DFT results

Task: estimate the HSE06 result for Al2TiSi (space group Cmcm, No. 63) (constrained to the ZrAl2Si lattice).
Answer: density of states within about 0.2 eV of the Fermi energy 0.285 states/eV per atom